Computed values

SrBaRu2O6 (#123) (-0.5% isotropic strain within the (001) plane) was studied in DFT (PBEsol), where its strain component in the direction normal to (001) equals 0.319 %. SnC3O8 (#5) was studied in DFT (PBEsol), where its V/N equals 9.4 Å³/atom. Within r2SCAN meta-GGA, VFe2Al (#225) is found to have a V/N of 11.4 Å³/atom. Within DFT-LDA, 2H-tungsten(IV) selenide (+3% uniaxial strain parallel to [11-20]) is found to have a lowest optical-branch frequency at the BZ center (negative for an imaginary mode) of 29.49 1/cm. Within DFT (PBE), GeHf5N8 (I-4) (+2% biaxial strain in the (001) plane, other dimensions held) is found to have a computed VBM–CBM gap of 1.86 eV. Within SevenNet-l3i5 (machine-learned potential), Mn3IrN (#115) (-1.6% uniaxial strain parallel to [100]) (remark: doubtful) is found to have a strain energy per atom of 1.570 meV atom⁻¹ and a uniaxial stress σ (positive in tension) of -2.164 GPa. Within GFN1-xTB (tight binding), NbMoSe2S2 (#156) (P3m1 chemical order, 40% hetero-pairs) is found to have an average DOS within approximately ±0.4 eV of the Fermi level of 0.522 states/eV per atom. Within DFT (PBEsol), a free-standing 2D crystal of SnTiSe3Te (remark: doubtful) is found to have a work function φ of 5.20 eV. rock-salt scandium monobismuthide (#225) (uniaxial ε_[111] = +1%, ε⊥ = 0) was studied in DFT (PBEsol), where its average DOS within approximately ±0.2 eV of the Fermi level equals 0.199 states/eV per atom, its ⟨vF⟩ equals 6.394 10⁵ m/s, its strain energy per atom equals 0.722 meV atom⁻¹ and its uniaxial stress σ (positive in tension) equals 0.935 GPa. YSc3InN5 (Cm) (-1% biaxial strain in the (010) plane) was studied in DFT (PBEsol), where its V/N equals 11.9 Å³/atom. Bi3SbTe6 (#160) (-2% isotropic strain within the (0001) plane) was studied in GFN1-xTB (tight binding), where its V/N equals 29.7 Å³/atom. Within HSE06@PBE, caesium dihydrogen arsenate (#11) (+0.5% uniaxial strain parallel to [100]) is found to have a computed VBM–CBM gap of 5.68 eV. Mg3CdZn2O6 (#6) was studied in vdW-DF-cx, where its electron band mass equals 0.22 m_e. GeSi2N4 (#6) (+0.5% isotropic strain within the (100) plane) was studied in DFT (PBEsol), where its hole eff. mass (directional harmonic avg.) equals 1.160 m_e, its strain energy per atom equals 0.551 meV atom⁻¹ and its mean in-plane stress σ∥ (positive = tensile) equals 2.023 GPa. PdCuSn8 (#21) was studied in PET-OMat-S (machine-learned potential), where its ΔHf equals -0.12 eV/atom. InGa2AlO6 (#146) was studied in DFT (PBEsol), where its cell length a equals 5.066 Å, its c-axis length equals 13.57 Å, its mass per unit volume equals 6.232 g/cm³, its mean nearest-neighbour distance equals 1.932 Å, its shortest bond length from Ga to its first coordination sphere equals 1.944 Å and its d_max from Ga to its first coordination shell equals 2.101 Å. La2NiIn5Ga5 (#119) (-1.6% isotropic strain within the (001) plane) was studied in DFT (PBE), where its strain component in the direction normal to (001) equals 1.340 %. Within DFT (PBE), TiMoCo4 (#216) is found to have a V/N of 12.1 Å³/atom. Au5Pb2O6 (#162) was studied in r2SCAN meta-GGA, where its computed VBM–CBM gap equals 0.00 eV. TaWSe2Te2 (P3m1) was studied in PBE+D3(BJ), where its mass per unit volume equals 9.520 g/cm³, its mean nearest-neighbour distance equals 2.650 Å, its cell length a equals 3.433 Å, its c-axis length equals 26.58 Å and its mean distance between the tantalum site and the 6 closest atoms equals 2.728 Å. Within SevenNet-0 (machine-learned potential), MgCdZn2O4 (R3m) is found to have a bulk modulus B0 of 113 GPa. Within PET-OMat-S+D3(BJ) (machine-learned potential), Ga4AlP5 (R3m) is found to have a ΔHf of -0.44 eV/atom. chalcopyrite BeSiN2 (I-42d) was studied in DFT (PBEsol) (remark: without LO-TO splitting), where its highest-frequency Γ mode without LO–TO splitting equals 884 1/cm. Within PBEsol+D3(BJ), CdInGaS4 (#16) is found to have a hole eff. mass (directional harmonic avg.) of 0.420 m_e, a Hill shear modulus of 19.87 GPa, a Young's modulus (Voigt–Reuss–Hill average) of 52.51 GPa, a νH of 0.321 and a longitudinal sound speed in the polycrystalline material of 4.108 km/s.